| formula | space group | system | theory | remark | result |
|---|---|---|---|---|---|
| TiIrZnGa | F4̄3m, cubic | Sn(Ga), 1 of 8 replaced | HSE06 | - | calculated gap between filled and empty levels 0.000 eV |
| Ga4AsSb3 | Cm | - | PBEsol | - | calculated gap between filled and empty levels 0.000 eV |
| MgCd₅STe₅ | P3m1, trigonal | Bi(S), 1 of 4 replaced | HSE06 | - | calculated gap between filled and empty levels 0.603 eV; net spin moment of the cell 1 μB; largest spin moment on one atom 0.297 μB |
| rock-salt InN | Fm-3m | - | WC+SOC | - | calculated gap between filled and empty levels 0.000 eV |
| Y₅Sc₃As₈ | R3̄m, rhombohedral | Y(Sc)×, simulation box of 32 atoms | LDA | - | calculated gap between filled and empty levels 0.000 eV |
| In7P2As2Sb3 | P1 | neutral In vacancy (site 6 of 7), 28-atom cell | r2SCAN | - | calculated gap between filled and empty levels 0.000 eV |
| α-plumbic oxide | - | In(Pb), 1 of 8 replaced | PBEsol | - | calculated gap between filled and empty levels 0.000 eV |
| Ga₃PAsSb | Pm, monoclinic | Sn(Ga) (site 6 of 6), 1 of 12 replaced | LDA | - | calculated gap between filled and empty levels 0.000 eV |
| TiSe5 | Cmcm | Bi substituting for Se (3-fold site), 5% Bi | LDA | - | calculated gap between filled and empty levels 0.000 eV |
| CdAt2 | - | neutral At-on-Cd antisite in a sheet, 36-atom cell | HSE12 | - | calculated gap between filled and empty levels 1.348 eV; net spin moment of the cell 3 μB; largest spin moment on one atom 1.244 μB |
| LiCa₄B₃N₆ | Im3̄m, cubic | Sb(Ca), x_Sb = 12.5% | DD-RSH-CAM | - | calculated gap between filled and empty levels 0.000 eV |
| Hg₂Ge₂P₃As | C2, monoclinic | - | SCAN+rVV10 | - | calculated gap between filled and empty levels 0.122 eV |
| La₈PtGe₅ | I4̄, tetragonal | Sb(Ge) (site 2 of 2), 1 of 10 replaced | HSE06 | - | calculated gap between filled and empty levels 0.000 eV |
| In₄N₃P | Pm, monoclinic | Se(P), 1 of 4 replaced | LDA | - | calculated gap between filled and empty levels 0.000 eV |
| In4PAs2Sb | P1 | neutral In vacancy (next to 2 As and 2 Sb), 32-atom cell | PBEsol | - | calculated gap between filled and empty levels 0.000 eV |
| SrAl₂P₂ | P6₃/mmc, hexagonal | Si(Al), 1 of 12 replaced | HSE06 | - | calculated gap between filled and empty levels 0.000 eV |
| HgZn₂STe₂ | P3m1, trigonal | S(Te)× (next to 3 Hg and 1 Zn), simulation box of 24 atoms | PBEsol | - | calculated gap between filled and empty levels 0.000 eV |
| BaTiV₂O₈ | P3̄m1, trigonal | Br(O) (1-fold site), 1 of 24 replaced | r2SCAN | doubtful: the run may have ended in a false, metastable or unconverged electronic or spin state | calculated gap between filled and empty levels 0.000 eV |
| Ga₂Se₃ (gallium sesquiselenide) | I4₁md, tetragonal | Se(Ga)×, simulation box of 40 atoms | LDA | - | calculated gap between filled and empty levels 0.279 eV |
| Cs₂RhF₄Cl₂ | I4/mmm, tetragonal | Vac(Cl)×, simulation box of 36 atoms | PBEsol | - | calculated gap between filled and empty levels 0.000 eV |
| hexagonal tungsten silicide | P6₂22, hexagonal | Pt(Si), 1 of 18 replaced | r2SCAN+rVV10 | - | calculated gap between filled and empty levels 0.000 eV |
| MgAg₂TiSe₄ | I4̄, tetragonal | Ti(Mg)×, simulation box of 32 atoms | PBE0 | - | calculated gap between filled and empty levels 1.575 eV; net spin moment of the cell 2 μB; largest spin moment on one atom 1.530 μB |
| MgCd₂SSe₂ | Imm2, orthorhombic | Sb(Se), 1 of 10 replaced | PBEsol | - | calculated gap between filled and empty levels 0.050 eV |
| In₄Ga₃As₃Sb₄ | P1, triclinic | Zn(In) (site 1 of 4), 1 of 8 replaced | r2SCAN | - | calculated gap between filled and empty levels 0.000 eV |
| Zr₃S₂Se₄ | P3m1, trigonal | N(Se) (site 4 of 4), 1 of 16 replaced | GFN1-xTB (tight binding) | doubtful: it relaxed to a cell whose proportions differ from the given one's by over 8% | calculated gap between filled and empty levels 0.000 eV |
| 1T-titanium disulphide | P3̄m1, trigonal | Ru(Ti), 1 of 9 replaced | LDA | doubtful: the moment doesn't fit the electron count, so bands are partly filled on this k-mesh | calculated gap between filled and empty levels 0.000 eV |
| Ga₆P₂AsSb₃ | P3m1, trigonal | Ge(Sb) (site 2 of 3), 1 of 9 replaced | LDA | - | calculated gap between filled and empty levels 0.000 eV |
| In₃Ga₃PSb₅ | Pm, monoclinic | Si(Sb) (site 3 of 5), x_Si = 10% | PBEsol | - | calculated gap between filled and empty levels 0.000 eV |
| MnTiVSe₄ | P1, triclinic | - | LDA | - | calculated gap between filled and empty levels 0.000 eV |
| VNbO₄ | Pmma, orthorhombic | - | HISS | - | calculated gap between filled and empty levels 2.644 eV; largest spin moment on one atom 1.561 μB |
| CaMg₂S₃ | P3̄m1, trigonal | Cuᵢ×, simulation box of 24 atoms | HSE06 | - | calculated gap between filled and empty levels 0.000 eV |
| La2CoPtO6 | P21/c | - | PBEsol | - | calculated gap between filled and empty levels 0.020 eV |